DFT results

- gallium-doped germanium grown at 800 °C with a dopant concentration of 10^20.22 cm⁻³: r2SCAN (remark: an upper limit) log10 of the compensating charge per cm³ 12